First-principles data

Within RPBE//rev-vdW-DF2, CH3NH2* on the Ni-terminated δ-Ni2Si(100) surface (axes b < a < c) (remark: the same calculation in rev-vdW-DF2 missed its lab check on binding energies) is found to have a harmonic free energy of adsorption at 10 Pa (200 °C) of 0.38 eV, a harmonic free energy of adsorption at 10 Pa (300 °C) of 0.62 eV and a harmonic free energy of adsorption at 10 Pa (400 °C) of 0.86 eV.
Within rev-vdW-DF2, SiHI3 adsorbed on Si-terminated ZrSi2(021) (axes c < a < b) (remark: this method missed its lab check on binding energies; some starts fell apart, so it may be short-lived) is found to have a harmonic free energy of adsorption at 10 Pa (200 °C) of 0.50 eV, a harmonic free energy of adsorption at 10 Pa (300 °C) of 0.77 eV and a harmonic free energy of adsorption at 10 Pa (400 °C) of 1.03 eV.
SiF2 adsorbate on PtSi(011) with Si termination, indexed with axes b < a < c was studied in rev-vdW-DF2 (remark: this method missed its lab check on binding energies), where its harmonic free energy of adsorption at 10 Pa (200 °C) equals -0.60 eV, its harmonic free energy of adsorption at 10 Pa (300 °C) equals -0.34 eV and its harmonic free energy of adsorption at 10 Pa (400 °C) equals -0.09 eV.
Within r2SCAN+rVV10//rev-vdW-DF2, WO2Br adsorbed on W(110) (remark: the same calculation in rev-vdW-DF2 missed its lab check on binding energies) is found to have a harmonic free energy of adsorption at 10 Pa (200 °C) of -4.32 eV, a harmonic free energy of adsorption at 10 Pa (300 °C) of -4.02 eV and a harmonic free energy of adsorption at 10 Pa (400 °C) of -3.72 eV.
BH2Cl on the (111) surface of rhodium was studied in r2SCAN+rVV10//rev-vdW-DF2 (remark: the same calculation in rev-vdW-DF2 missed its lab check on binding energies; some starts fell apart, so it may be short-lived; the slab's lower magnetic state isn't used), where its harmonic free energy of adsorption at 10 Pa (200 °C) equals -1.51 eV, its harmonic free energy of adsorption at 10 Pa (300 °C) equals -1.26 eV and its harmonic free energy of adsorption at 10 Pa (400 °C) equals -1.01 eV.
Within optB88-vdW//rev-vdW-DF2, surface-bound TiBr4 on aluminum-terminated Al3Ti(110) (remark: the same calculation in rev-vdW-DF2 missed its lab check on binding energies; the program warned about an electronic state) is found to have a harmonic free energy of adsorption at 10 Pa (200 °C) of -0.95 eV, a harmonic free energy of adsorption at 10 Pa (300 °C) of -0.68 eV and a harmonic free energy of adsorption at 10 Pa (400 °C) of -0.41 eV.
iPr-dad adsorbed on Si-terminated NiSi2(111) (iPr-dad: 1,4-diisopropyl-1,4-diazabutadiene) was studied in RPBE//rev-vdW-DF2 (remark: the same calculation in rev-vdW-DF2 missed its lab check on binding energies), where its harmonic free energy of adsorption at 10 Pa (200 °C) equals 0.64 eV, its harmonic free energy of adsorption at 10 Pa (300 °C) equals 0.95 eV and its harmonic free energy of adsorption at 10 Pa (400 °C) equals 1.25 eV.
Within optB88-vdW//rev-vdW-DF2, SiH3F adsorbed on Ru/Si-terminated CsCl-type RuSi(110) (remark: the same calculation in rev-vdW-DF2 missed its lab check on binding energies; some starts fell apart, so it may be short-lived) is found to have a harmonic free energy of adsorption at 10 Pa (200 °C) of -0.28 eV, a harmonic free energy of adsorption at 10 Pa (300 °C) of -0.03 eV and a harmonic free energy of adsorption at 10 Pa (400 °C) of 0.22 eV.
AlHCl2 adsorbed on Al-terminated γ-TiAl(110) was studied in optB88-vdW//rev-vdW-DF2 (remark: the same calculation in rev-vdW-DF2 missed its lab check on binding energies), where its harmonic free energy of adsorption at 10 Pa (200 °C) equals -0.62 eV, its harmonic free energy of adsorption at 10 Pa (300 °C) equals -0.35 eV and its harmonic free energy of adsorption at 10 Pa (400 °C) equals -0.10 eV.
Ti(CH3CH(CH3)O)4 adsorbed on Si-terminated C54-TiSi2(111) was studied in rev-vdW-DF2 (remark: this method missed its lab check on binding energies), where its harmonic free energy of adsorption at 10 Pa (200 °C) equals -0.10 eV, its harmonic free energy of adsorption at 10 Pa (300 °C) equals 0.25 eV and its harmonic free energy of adsorption at 10 Pa (400 °C) equals 0.60 eV.
Within optB88-vdW//rev-vdW-DF2, surface-bound CO2 on aluminum-terminated Al3Ta(110) (remark: the same calculation in rev-vdW-DF2 missed its lab check on binding energies) is found to have a harmonic free energy of adsorption at 10 Pa (200 °C) of 0.15 eV, a harmonic free energy of adsorption at 10 Pa (300 °C) of 0.40 eV and a harmonic free energy of adsorption at 10 Pa (400 °C) of 0.65 eV.
Within rev-vdW-DF2, Al(CH3)ClI adsorbed on the Al-terminated θ-CuAl2(001) surface (remark: this method missed its lab check on binding energies) is found to have a harmonic free energy of adsorption at 10 Pa (200 °C) of -0.45 eV, a harmonic free energy of adsorption at 10 Pa (300 °C) of -0.17 eV and a harmonic free energy of adsorption at 10 Pa (400 °C) of 0.10 eV.